DFT results

crystal; space group; measured; method; result
La2Ir3PtSi4; P-4m2; -; DFT-PBE; "ρ 10.83 g cm⁻³; signed distance to the hull of all other phases (positive above) 45 meV/atom; atomization energy per atom 6.44 eV/atom; electronic DOS g(EF) 0.52 per eV per atom"
K3AuO2; Ibam; -; DFT-HSE06; theoretical minimum direct band gap 3.62 eV
Ba2Mn2AsP3; Imm2; -; DFT-r2SCAN; formation energy per atom -0.97 eV/atom
Li2SrSiS4; I-42m; density = 2.661 g/cm³ (tetragonal, X-ray density); r2SCAN+rVV10; "ρ 2.65 g cm⁻³; signed distance to the hull of all other phases (positive above) -31 meV/atom; atomization energy per atom 4.38 eV/atom"
calcium bromide iodide; F-43m; -; r2SCAN+rVV10; magnetic moment 0.00 μ_B/atom
Co2Pt8As; P4/mmm; -; DFT-r2SCAN; "maximum on-site magnetic moment 2.30 Bohr magnetons; volume magnetization μ0M 0.00 T; magnitude of the spin polarisation of the Fermi-level density of states 0.0 %; energy gain of the FM state over the most stable alternative spin configuration -14 meV per magnetic atom"
Ca3Fe2O5Br2; I4/mmm; -; r2SCAN linear response, mean field; molecular-field Néel point from a linear-response calculation 1272 K
TiCoH3; Cmcm; -; DFT-PBEsol; atomic volume 6.6 A^3/atom